{"formula": "InGaZnO4 in a low-density amorphous state at 4.75 g/cm³", "case": "hydroxyl's O at interstitial H (charge -1; with two electrons trapped on metals)", "xc": "HSE06 on r²SCAN geometries", "remark": "such values missed their lab check; a learned potential made the glass; some sites may ionize in a larger cell; some sites include a lasting rearrangement of the glass; most sites are probably less stable than at charge +1", "average absolute ¹⁷O quadrupole coupling constant C_Q for 32 sites [MHz]": 6.13, "smallest absolute ¹⁷O NQCC (C_Q) of 32 oxygen sites [MHz]": 4.14, "largest absolute ¹⁷O NQCC (C_Q) of 32 oxygen sites [MHz]": 7.87, "1σ scatter of absolute ¹⁷O C_Q values over 32 sites [MHz]": 0.82, "¹⁷O NMR quadrupolar coupling magnitude abs(C_Q), averaged over the 4 sites with 2 O–In and 1 O–Zn bonds each [MHz]": 6.35, "¹⁷O NMR quadrupolar coupling magnitude abs(C_Q), averaged over the 6 sites with 1 O–In and 1 O–Ga bonds each [MHz]": 6.22}